First-principles data

Q: What does GGA-PBEsol give for La- and Nb-codoped o-ZrO$_2$ (Pca2₁), La at 3.12% and Nb at 3.12% of the cation sublattice (at zero stress, single quasirandom Zr$_{30}$LaNbO$_{64}$ supercell without domain walls, tensor axes: 1 long axis, 3 along P (P = 0 in fluorite)) (remark: not checked against measurements)?
A: The piezoelectric modulus e$_{33}$ is -1.70 C/m², the piezoelectric modulus e$_{31}$ is -1.84 C/m², the piezoelectric modulus e$_{32}$ is -1.83 C/m², the piezoelectric modulus e$_{15}$ is -0.27 C/m² and the piezoelectric modulus e$_{24}$ is 0.83 C/m².

Task: estimate the r2SCAN+rVV10 result for polar o-Hf$_{0.5}$Zr$_{0.5}$O$_2$ with 6.25% of the cations replaced by Al and 1.56% of the O sites left vacant as compensation (single-domain (001) epitaxial film at -2% in-plane biaxial strain, single Hf$_{15}$Zr$_{15}$Al$_2$O$_{63}$ SQS, 1 ∥ long axis, 3 ∥ polarization defined relative to the fluorite phase) (remark: not checked against measurements).
Answer: piezoelectric modulus e$_{33}$ -0.63 C/m², piezoelectric modulus e$_{31}$ -0.76 C/m², piezoelectric modulus e$_{32}$ -1.50 C/m², piezoelectric modulus e$_{15}$ -0.06 C/m² and piezoelectric modulus e$_{24}$ 0.97 C/m²

Task: estimate the r2SCAN+rVV10 result for wurtzite-type AlN containing Zr at 6.25% of cation sites and charge-balancing cation vacancies at 2.08% of cation sites (zero pressure, one Al$_{44}$Zr$_3$N$_{48}$ SQS, single-domain state) (remark: not checked against measurements).
Answer: piezoelectric modulus e$_{33}$ 2.09 C/m², piezoelectric modulus e$_{31}$ -0.62 C/m², piezoelectric modulus e$_{15}$ -0.28 C/m² and effective piezoelectric stress coefficient e$_{31}$,f of a clamped film -1.35 C/m²

Task: estimate the r2SCAN+rVV10 result for wurtzite ZnO with 2.08% of the anions replaced by Se (unstrained single-domain Zn$_{48}$O$_{47}$Se supercell) (remark: not checked against measurements).
Answer: piezoelectric modulus e$_{33}$ 1.32 C/m², piezoelectric modulus e$_{31}$ -0.65 C/m², piezoelectric modulus e$_{15}$ -0.52 C/m² and effective piezoelectric stress coefficient e$_{31}$,f of a clamped film -1.34 C/m²

Task: estimate the DFT-LDA result for polar orthorhombic Hf$_{0.5}$Zr$_{0.5}$O$_2$ (space group 29) with a cation-site Te fraction of 6.25% (at zero stress, single quasirandom Hf$_{15}$Zr$_{15}$Te$_2$O$_{64}$ supercell without domain walls, tensor axes: 1 long axis, 3 along P (P = 0 in fluorite)) (remark: not checked against measurements).
Answer: piezoelectric modulus e$_{33}$ -1.28 C/m², piezoelectric modulus e$_{31}$ -1.31 C/m², piezoelectric modulus e$_{32}$ -1.33 C/m², piezoelectric modulus e$_{15}$ -0.22 C/m² and piezoelectric modulus e$_{24}$ 0.68 C/m²

Task: estimate the r²SCAN result for wurtzite AlN with Si on 8.33% of the cation sites and C on 8.33% of the anion sites (zero pressure, one Al$_{44}$Si$_4$C$_4$N$_{44}$ SQS, single-domain state) (remark: not checked against measurements).
Answer: piezoelectric modulus e$_{33}$ 1.49 C/m², piezoelectric modulus e$_{31}$ -0.57 C/m², piezoelectric modulus e$_{15}$ -0.28 C/m² and effective piezoelectric stress coefficient e$_{31}$,f of a clamped film -0.97 C/m²

Q: What does DFT-LDA give for polar o-ZrO$_2$ with 3.12% of the cations replaced by Sr and 1.56% of the O sites left vacant as compensation (single-domain (111) epitaxial film at +1% in-plane biaxial strain, single Zr$_{31}$SrO$_{63}$ SQS, 1 ∥ long axis, 3 ∥ polarization defined relative to the fluorite phase) (remark: not checked against measurements)?
A: The piezoelectric modulus e$_{33}$ is -1.54 C/m², the piezoelectric modulus e$_{31}$ is -1.11 C/m², the piezoelectric modulus e$_{32}$ is -1.76 C/m², the piezoelectric modulus e$_{15}$ is -0.19 C/m² and the piezoelectric modulus e$_{24}$ is 0.72 C/m².

Q: What does DFT-LDA give for polar orthorhombic (Pca2_1) HfO$_2$, Al on 6.25% of cation sites, Ti on 3.12% of cation sites, compensating O vacancies on 1.56% of O sites (at zero stress, single quasirandom Hf$_{29}$Al$_2$TiO$_{63}$ supercell without domain walls, tensor axes: 1 long axis, 3 along P (P = 0 in fluorite)) (remark: not checked against measurements)?
A: The piezoelectric modulus e$_{33}$ is -1.52 C/m², the piezoelectric modulus e$_{31}$ is -1.30 C/m², the piezoelectric modulus e$_{32}$ is -1.67 C/m², the piezoelectric modulus e$_{15}$ is -0.15 C/m² and the piezoelectric modulus e$_{24}$ is 0.96 C/m².

Task: estimate the r²SCAN result for polar o-ZrO$_2$ with 6.25% of the cations replaced by Lu and 1.56% of the O sites left vacant as compensation (single-domain (001) epitaxial film at 0% in-plane biaxial strain, single Zr$_{30}$Lu$_2$O$_{63}$ SQS, 1 ∥ long axis, 3 ∥ polarization defined relative to the fluorite phase) (remark: not checked against measurements).
Answer: piezoelectric modulus e$_{33}$ -1.24 C/m², piezoelectric modulus e$_{31}$ -1.50 C/m², piezoelectric modulus e$_{32}$ -1.67 C/m², piezoelectric modulus e$_{15}$ -0.23 C/m² and piezoelectric modulus e$_{24}$ 0.71 C/m²

Task: estimate the GGA-PBEsol result for polar orthorhombic (Pca21) Hf0.5Zr0.5O2 with La on 3.12% of the cation sites, Y on 3.12% of the cation sites and compensating vacancies on 1.56% of the O sites (stress-free, one quasi-random Hf15Zr15LaYO63 cell, single domain, axis 1 the long one and 3 along the polarization as counted from fluorite) (remark: not checked against measurements).
Answer: piezoelectric modulus e$_{33}$ -1.48 C/m², piezoelectric modulus e$_{31}$ -1.35 C/m², piezoelectric modulus e$_{32}$ -1.65 C/m², piezoelectric modulus e$_{15}$ -0.21 C/m² and piezoelectric modulus e$_{24}$ 0.67 C/m²

Task: estimate the DFT-LDA result for GaN (wurtzite), Zn content 16.7% and Zr content 16.7% of cation sites (film orientation (0001), 0% biaxial strain, single quasi-random Ga$_{32}$Zn$_8$Zr$_8$N$_{48}$ supercell, mono-domain) (remark: not checked against measurements).
Answer: piezoelectric modulus e$_{33}$ 1.96 C/m², piezoelectric modulus e$_{31}$ -0.57 C/m², piezoelectric modulus e$_{15}$ -0.31 C/m² and effective piezoelectric stress coefficient e$_{31}$,f of a clamped film -1.46 C/m²

Q: What does GGA-PBEsol give for wurtzite Zn$_{0.67}$Mg$_{0.33}$O with substitutional Li on 8.33% of cations, charge-compensated by O vacancies on 4.17% of the O sublattice (zero pressure, one Zn$_{28}$Mg$_{16}$Li$_4$O$_{46}$ SQS, single-domain state) (remark: not checked against measurements)?
A: The piezoelectric modulus e$_{33}$ is 1.37 C/m², the piezoelectric modulus e$_{31}$ is -0.54 C/m², the piezoelectric modulus e$_{15}$ is -0.42 C/m² and the effective piezoelectric stress coefficient e$_{31}$,f of a clamped film is -1.28 C/m².